First-principles data

## orthorhombic CaTiO3 [Pnma], Ta substituting for Ti, 25% Ta
PBEsol+U results
remark: doubtful
net spin magnetic moment per cell: 0.314 μ_B
maximum spin magnetic moment on a single atom: 0.091 μ_B

## c-Zr3N4 [I-43d], Rh substituting for Zr, 16.7% Rh
PBEsol+SOC results
remark: doubtful: the moment doesn't fit the electron count, so bands are partly filled on this k-mesh
net spin magnetic moment per cell: 0.652 μ_B
maximum spin magnetic moment on a single atom: 0.305 μ_B
maximum on-site orbital magnetic moment (absolute value): 0.019 μ_B

## Zn4SSe2Te [I-4, #82], neutral Zn-on-S antisite, 32-atom cell
r2SCAN meta-GGA results
remark: doubtful: the moment doesn't fit the electron count, so bands are partly filled on this k-mesh
net spin magnetic moment per cell: 0.807 μ_B
maximum spin magnetic moment on a single atom: 0.099 μ_B

## NaScAs2O7 [C2, #5], Sn atom occupying an As lattice site, 16.7% Sn
r2SCAN meta-GGA results
net spin magnetic moment per cell: 1 μ_B
maximum spin magnetic moment on a single atom: 0.744 μ_B

## Al5P2Sb3 [I-4m2, #119], neutral Al-on-Sb antisite (site 2 of 2), 50-atom cell
DFT (PBEsol) results
net spin magnetic moment per cell: 2 μ_B
maximum spin magnetic moment on a single atom: 0.311 μ_B

## GaAl3As4 [I-42m, #121], Cd atom occupying an Al lattice site (site 1 of 2), 1 in 12
DFT (PBEsol) results
remark: doubtful
net spin magnetic moment per cell: 0.159 μ_B
maximum spin magnetic moment on a single atom: 0.012 μ_B

## Rb3FeO3 [C2/m, #12], Cd atom occupying a Fe lattice site, 1 in 4
r2SCAN+rVV10 results
net spin magnetic moment per cell: 4 μ_B
maximum spin magnetic moment on a single atom: 3.689 μ_B

## SrMnTeO6 [P312], neutral O interstitial, 27-atom cell
LDA+U results
net spin magnetic moment per cell: 8.999 μ_B
maximum spin magnetic moment on a single atom: 3.085 μ_B

## MgCu2SiS4 [Pmn21], Ti substituting for Cu, 1 in 8
r2SCAN meta-GGA results
net spin magnetic moment per cell: 3 μ_B
maximum spin magnetic moment on a single atom: 1.697 μ_B

## cubic BaSnO3 [Pm-3m, #221], Gd atom occupying a Ba lattice site, 25% Gd
HSE06 hybrid DFT results
remark: doubtful
net spin magnetic moment per cell: 6.25 μ_B
maximum spin magnetic moment on a single atom: 6.849 μ_B

## USeO5 [P21/m, #11], P atom occupying an O lattice site (site 1 of 3), 1 in 20
LDA+U results
net spin magnetic moment per cell: 1 μ_B
maximum spin magnetic moment on a single atom: 0.314 μ_B

## NaLi4NBr2 [R-3m, #166], neutral vacancy on the Li sublattice (6-fold site), 32-atom cell
DFT (PBEsol) results
net spin magnetic moment per cell: 1 μ_B
maximum spin magnetic moment on a single atom: 0.337 μ_B

## Rb4Au2O [C2/m, #12], neutral vacancy on the Rb sublattice (16-fold site), 35-atom cell
optB88-vdW results
net spin magnetic moment per cell: 0.981 μ_B
maximum spin magnetic moment on a single atom: 0.174 μ_B

## Ge3PO4F3 [P1, #1], neutral interstitial F, 33-atom cell
PBEsol+D3(BJ) results
net spin magnetic moment per cell: 1 μ_B
maximum spin magnetic moment on a single atom: 0.363 μ_B

## In3GaAl4P8 [P3m1], Si substituting for Ga, 1 in 4
r2SCAN meta-GGA results
remark: doubtful: the moment doesn't fit the electron count, so bands are partly filled on this k-mesh
net spin magnetic moment per cell: 0.778 μ_B
maximum spin magnetic moment on a single atom: 0.089 μ_B

## orthorhombic CuGeO3, F atom occupying an O lattice site (3-fold site), 1 in 18
r2SCAN+rVV10 results
remark: not the ground state
net spin magnetic moment per cell: 5 μ_B
maximum spin magnetic moment on a single atom: 0.702 μ_B